## Sc6Rh5Ge in Immm, (001) surface, 6.8 Å film
HSE results
computed E_g: 0.00 eV